Cu2Ba2RaO5 [Cmcm]; r2SCAN+U; maximum local moment m_max: 0.56 Bohr magnetons; magnetization: 0.00 T; energy of the lowest non-ferromagnetic order relative to the ferromagnetic state: -144 meV per magnetic atom
AlRhFeTi [P42/mmc]; DFT (r2SCAN); maximum local moment m_max: 0.34 Bohr magnetons; magnetization: 0.00 T; energy of the lowest non-ferromagnetic order relative to the ferromagnetic state: -152 meV per magnetic atom